ZnSnO3 (C2/m), (001) surface, 5.9 Å film by PBE -> electron affinity 5.9 eV